atomic N adsorbed on bare α-quartz SiO2(0001), closed by siloxane bridges, coverage 0.70 per nm² by rev-vdW-DF2//r2SCAN+rVV10 (remark: not checked against measurements; at best metastable, as a reacted form is lower in r2SCAN+rVV10) => adsorbate binding energy E_b (more negative = stronger binding) -0.07 eV, E_ad referenced to 0.5 N2 5.09 eV
NH3 adsorbed on Br-terminated Si(100)-(2×1) with one Br per dimer atom, coverage 0.85 per nm², intact by rev-vdW-DF2//r2SCAN+rVV10 (remark: not checked against measurements) => adsorbate binding energy E_b (more negative = stronger binding) -0.16 eV
SiH3(NEt2) adsorbed on bare α-Al2O3(0001), coverage 0.73 per nm², intact by r2SCAN+rVV10 (remark: not checked against measurements; partly dissociated, with a bond stretched by over 18%; at best metastable, as a reacted form is lower in r2SCAN+rVV10) => adsorbate binding energy E_b (more negative = stronger binding) -2.40 eV
TiCl4 + chlorinated monoclinic HfO2(-111) system with 2.3 terminal and 6.9 bridging Cl per nm², coverage 0.76 per nm², intact by r2SCAN+rVV10 (remark: not checked against measurements) => adsorbate binding energy E_b (more negative = stronger binding) -0.38 eV